DFT results

formula  space group  case  theory  mean density of states in a window of roughly ±0.2 eV centred on E$_F$ [states/eV per atom]  largest single-site spin moment (m$_{max}$) [μ_B]  largest absolute orbital contribution to an atom's magnetic moment [μ_B]
AlCoIrTi  F-43m, No. 216  at the lattice parameters of HfIrCoAl  optB86b-vdW+SOC  0.385  1.018  0.014